Compound	Space group	Functional	Hole effective mass (harmonic mean over directions) [m0]
Al2SeS	R3m	DFT (PBE)	0.508